{"compound": "amorphous indium gallium zinc oxide with an atomic ratio of In:Ga:Zn = 1:3:2", "system": "O atom (bonded to 2 Ga and 1 Zn; 3.22 Å from the defect) at interstitial H (charge -1; as a hydroxyl; nearest metals Ga at 2.4 Å, Zn at 2.7 Å, Ga at 2.9 Å, In at 3.1 Å and In at 3.2 Å)", "method": "HSE06 on r2SCAN geometries", "remark": "such values missed their lab check; a learned potential made the glass; metals trap two of the electrons, and in HSE06 such forms are almost never as stable as charge +1; includes a lasting rearrangement of the glass", "quadrupole coupling C_Q of ¹⁷O [MHz]": 6.08}
{"compound": "gas-phase electron-impact dissociative ionization HfFCl3 + e⁻ → Cl⁺ + HfFCl2 + 2e⁻", "method": "ωB97M-V//ωB97X-D3(BJ)", "remark": "not checked against measurements", "thermochemical threshold energy at 0 K [eV]": 18.24}
{"compound": "F at the Σ11 (113)[1-10] symmetric tilt grain boundary of fcc Ir", "system": "1 solute atom per 0.86 nm²", "method": "r2SCAN", "remark": "not checked against measurements", "free-surface segregation energy from a substitutional site in bulk Ir (negative if bound) (solute at its most stable site on either fracture surface) [eV]": -4.94}
{"compound": "V_O in amorphous In-Ga-Zn-O (In:Ga:Zn = 10:1:1 at. ratio)", "system": "number of atoms: 177, sample index: 7, Fermi level: CBM, reference: ½O2", "method": "HSE06", "remark": "a learned potential made the glass; not checked against measurements; the highest saddle's energy is only estimated; corrected for the glass's own relaxation", "lowest formation energy plus long-range migration barrier (charge +2) [eV]": 2.32}
{"compound": "gaseous NO⁻", "system": "triplet, anion of: nitric oxide", "method": "ωB97X-D3(BJ)", "zero-point energy [eV]": 0.092, "harmonic wavenumber [cm-1]": 1484}
{"compound": "SrSnO3 (perovskite)", "system": "film orientation (001), biaxial strain +1%, space group Pnma (No. 62)", "method": "r2SCAN+rVV10", "remark": "not checked against measurements", "strain energy relative to the stress-free cell [meV per formula unit]": 11.1, "mean in-plane stress (positive if tensile) [GPa]": 2.8}
{"compound": "NiAl", "space_group": "Pm-3m", "system": "antiphase boundary on (110), with a shift of 1/2[1-11], after sliding sideways from the ideal structure", "method": "LDA on r2SCAN geometries", "remark": "the same calculation in r2SCAN missed its lab check", "fault energy [mJ/m²]": 544}
{"compound": "polar orthorhombic Pca2₁ Hf0.5Zr0.5O2 with an O vacancy at the 180° domain wall on (010)", "system": "with the tetragonal pattern reversed and the polar layers in register, which is locally Pbca, cations ordered in planes that alternate along c, charge +2, defect at (0.25, 0.75, 0.25) of the non-polar parent's cell, 3-fold O site, one defect per 53 Å² of wall", "method": "r2SCAN on r2SCAN+rVV10 geometries", "remark": "not checked against measurements; uncorrected for its images' field, which can attract the wall", "binding energy to the wall (positive if they attract) [eV]": -0.001, "size of its energy difference between the two domains [eV]": 0.000}